First-principles data

* HfGeSi2O8 (space group Cmm2): DFT-PBEsol bulk modulus B 253 GPa
* ZrSiC₂ (space group #186): MACE-MPA-0 (machine-learned potential) second-order elastic constant C44 23.24 GPa